Computed values

We ran DFT-PBEsol on GaSc₂N₃ in I4/mmm and found that its computed minimum vertical band gap is 0.394 eV.